Calculated properties

r2SCAN+U gives CaLaFeTaO6 [Pc] (at 600 K) a lattice thermal conductivity (kL) of 1.8 W/mK, an isotopically pure lattice thermal conductivity of 1.8 W/mK, a κL at 100 nm grain size of 1.6 W/mK, a phonon thermal diffusivity of 0.59 mm²/s, a volumetric heat capacity at constant volume of 3.10 MJ/(m³ K) and a heat-capacity-weighted mean anharmonic linewidth relative to frequency (%) of 6.9.

HSE06 with spin–orbit coupling predicts that electron carriers in monoclinic Sr₃Si₂As₄ [C2/c] has a S (600 K, doping 1e+18 cm⁻³) of -552 uV/K, a S (600 K, doping 1e+19 cm⁻³) of -357 uV/K, a S (600 K, doping 1e+20 cm⁻³) of -186 uV/K and a S (600 K, doping 1e+21 cm⁻³) of -62 uV/K.

r2SCAN+rVV10 and r2SCAN predicts that orthorhombic MgHg₃Te₄ [Pmn2₁] (remark: signs depend on the cell's orientation) has a piezoelectric constant e15 of -0.08 C/m2, a piezoelectric constant e24 of -0.08 C/m2, a piezoelectric constant e31 of -0.12 C/m2, a piezoelectric constant e32 of -0.12 C/m2 and a piezoelectric constant e33 of 0.07 C/m2.

r2SCAN gives orthorhombic Ca₂PdO₄ [Pbam] a highest phonon frequency ω_max of 625 1/cm, a highest Γ-point LO phonon wavenumber of 625 1/cm, an average phonon wavenumber of 348 1/cm, a Debye temp. (from avg. phonon frequency) of 667 K, a largest phonon band gap of 0 1/cm and an energy of zero-point lattice vibrations of 64.6 meV atom⁻¹.